Computed values

- the gas-phase dissociative ionization e⁻ + GaMe2(OH2) → GaMe2 + H2O⁺ + 2 e⁻: CCSD(T)//ωB97X-D3(BJ) (remark: not checked against measurements) thermochemical threshold at 0 K 12.84 eV
- amorphous phase of InGaZnO₄ (270 K/ps quench), O atom (bonded to 1 In, 1 Ga and 1 Zn at 1.79 to 2.16 Å), defect-free, quenched sample 2: HSE06 on r²SCAN geometries (remark: such values missed their lab check; a learned potential made the glass) ¹⁷O quadrupole coupling constant (C_Q) -4.21 MHz
- gas-phase abstraction TaH3Cp2 + OH → TaH2Cp2 + H2O: PBE0-D3(BJ)//ωB97X-D3(BJ) (remark: the same calculation in ωB97M-V missed its lab check on transition metals' reaction enthalpies; strong spin-orbit coupling is left out) molar reaction enthalpy ΔrH at T = 298 K -222.7 kJ/mol
- α-cristobalite SiO2(101) with 4.9 single silanols per nm², reaction O-WCl4* + SiH4 → O-WHCl3* + SiH3Cl (ligand swap with a co-reactant; following O-H* + WCl5 → O-WCl4* + HCl; the grafted W is bonded to one O and one OH of the surface), 1.63 nm² cell: r²SCAN+rVV10 (remark: not checked against measurements) activation energy with respect to the adsorbed reactant 0.84 eV, ΔE‡ measured from the infinitely separated reactants 0.54 eV, reverse activation energy from the adsorbed products 0.65 eV, ΔE‡_overall, largest rise from any state to a subsequent one, desorption step included 0.84 eV